1. H2 adsorbed on (110)-oriented, Al/Ir-terminated IrAl after prior adsorption of 8.8 Cl atoms per nm², supercell area of 1.02 nm²: optB88-vdW//rev-vdW-DF2 (remark: the same calculation in rev-vdW-DF2 missed its lab check on clean surfaces) energy of adsorption (negative = exothermic) -0.07 eV
2. gas-phase adduct of NiCl2 with SiH2Cl2 preceding the silylation step that forms Ni(SiHCl2)Cl and HCl, triplet state: ωB97X-D3(BJ) d(H–Cl) for the bond formed by the reaction 3.00 Å, Mayer bond order (MBO) of the H–Cl bond created during the reaction 0.00
3. pristine Ta(110), surface Ta atom (bonded to 2 H and 10 Ta; level with the adsorbate-free surface's top heavy atom; one of 2 alike) beside reacted AsH3 (split into As (on Ta) and 3 × H (on Ta)), surface coverage 0.81 nm⁻²: r2SCAN+rVV10 (remark: other products may be lower) shortest Ta–H bond 2.00 Å, largest bonded Ta–H distance 2.02 Å, d_min(Ta–Ta) 2.79 Å, longest Ta-Ta bond distance 3.28 Å
4. O vacancy with 2 N in place of 2 O beside it near the interface of amorphous HfO2 on monolayer WS2, 1.1 Å from interface 1 on the amorphous HfO2 side: HSE06+D3(BJ) (remark: one site in one model; a metastable level; involves a charge at which two N have bonded as N2 or its anion; includes a wider rearrangement of the stack; this method missed its lab check) defect level (+2/+1) above the valence band edge of monolayer WS2 1.58 eV
5. GaP, Si(Ga)–Si(Ga) center, charge +1, C2v symmetry, local vibrational mode: the highest of 6, shared by the defect's Si and Si: r2SCAN meta-GGA (remark: a nearby empty level may soften the modes too much) harmonic isotope shift for ²⁸Si → ³⁰Si at both Si atoms of the defect -7.7 1/cm
6. lone Zr adatom at a square-microfaceted A step on Ag(111): transition-state theory on RPBE with r2SCAN+rVV10's prefactor (remark: the same calculation in r2SCAN+rVV10 missed its lab check on barriers; the adatom is metastable, as it's lower once it enters or rearranges the surface; functionals disagree on its spin) rate constant k(25 °C) per path for hops along the step's lower edge 3.4e+07 s⁻¹, rate constant k(100 °C) per path for hops along the step's lower edge 3.2e+08 s⁻¹, rate constant k(250 °C) per path for hops along the step's lower edge 4.2e+09 s⁻¹, rate constant k(400 °C) per path for hops along the step's lower edge 1.7e+10 s⁻¹
7. Si-terminated Mo3Si(110) slab with one Nb atom substituted for Si in its uppermost atomic plane: RPBE on rescaled rev-vdW-DF2 geometries (remark: the same calculation in rev-vdW-DF2 missed its lab check on pure metals) Nb-for-Si substitution energy vs. solid niobium and silicon 2.13 eV, impurity segregation energy, E(this site) − E(same site type 3.2 Å deep) 0.24 eV
8. Rh (#225), (311)-oriented surface, 16.0 Å thick slab, relaxed (1×1) surface, cleaved between atomic layers 1.15 Å apart: r2SCAN meta-GGA (remark: r2SCAN probably overstates the clean faces' magnetism) electron work function 4.78 eV; vs observed: Rh (fcc, Fm-3m): work function = 4.8 eV (photoelectric)
9. amorphous In-Zn oxide (In:Zn = 2:1), In atom (bonded to 5 O; 3.59 Å from the defect) at interstitial H (charge -1; as a hydroxyl; nearest metals Zn at 2.4 Å, In at 2.5 Å, Zn at 2.6 Å, In at 2.8 Å and In at 3.1 Å): r2SCAN meta-GGA (remark: such values missed their lab check, which had only other elements; a learned potential made the glass; metals trap two of the electrons, and in HSE06 such forms are almost never as stable as charge +1; includes a lasting rearrangement of the glass) ¹¹⁵In NMR quadrupolar coupling parameter C_Q -90 MHz, ηQ 0.31
10. hydrogenated a-SiC containing 42 atom % H (Si40C44H60 supercell), reaction Si-H + HBr → Si-Br + H2 of one molecule with one Si-H bond, representative 1.48 Å bond, attacked Si with 1 H, 1 C and 2 Si neighbours, leaving H with 1 Si neighbours: transition-state theory on r2SCAN+rVV10 (remark: not checked against measurements; the glass is a bond-switching model; other bonds change too; the highest of 2 saddles; includes a lasting rearrangement of the glass; a higher saddle may lie on the way; no tunnelling or back reaction) lg r at 400 °C (reaction frequency r per bond in s⁻¹, gas uptake equilibrated at 1 bar) -8.2, lg r at 900 °C (reaction frequency r per bond in s⁻¹, gas uptake equilibrated at 1 bar) -2.2
11. polar orthorhombic (Pca21) ZrO2 with Sc on 6.25% of the cation sites and H on 3.12% of the anion sites, stress-free, one quasi-random Zr30Sc2O62H2 cell: r2SCAN+rVV10 ρ 5.864 g/cm3, effective polar phonon wavenumber 316 1/cm
12. a bilayer of GaSe-type Ga2SSe (S-Ga-Ga-Se from the bottom) on H-MoTe2 in AbA AccA stacking, sites lettered from the bottom, anions in capitals, strained to a common lattice: rev-vdW-DF2 (remark: not checked against measurements; sensitive to the choice of valence shells) energy relative to AbA BaaB stacking 72.10 meV per unit cell, interlayer distance between facing atomic planes 3.932 Å